- ZnV3Zr2 (R-3m): PET-OMat-S (machine-learned potential) incompressibility 116 GPa